Simulation summary

Ru2Ti (P-3m1, #164)
functional: r2SCAN
formation energy per atom: -0.2 eV atom⁻¹

ZnNi2ZrO5 (Pc)
functional: r2SCAN+U
site magnetic moment (max.): 1.67 μB
magnetization: 0.00 T
E(lowest non-FM order) − E(FM): -74 meV per magnetic atom

NiBa (Cmcm, #63)
functional: r2SCAN
remark: the magnetic order is undecided
site magnetic moment (max.): 0.19 μB
magnetization: 0.00 T
magnitude of the spin polarisation P at the Fermi energy: 0.00 %
E(lowest non-FM order) − E(FM): -0.9 meV per magnetic atom

V5Na3O12 (P-1, #2)
functional: r2SCAN+U
net spin moment: 0.2 Bohr magnetons per atom

NiNaO2 (Pna2_1, #33)
functional: r2SCAN+U
shear elastic modulus: 27 GPa
modulus of elasticity: 73 GPa

Ge3N4 (Cmmm, #65)
functional: r2SCAN
shear elastic modulus: 137 GPa
modulus of elasticity: 343 GPa
experiment: Ge3N4 (γ, spinel, Fd-3m): shear modulus 141 GPa (nanoindentation)

AlTaOs2 (221) surface (Fm-3m, #225)
functional: r2SCAN
surface energy γ: 3.5 J/m2

Hf2MnCaSe6 (C2/m, #12)
functional: r2SCAN
crystal density: 5.87 g/cc
formation energy with respect to competing phases: 27 meV per atom
cohesion energy: 4.88 eV atom⁻¹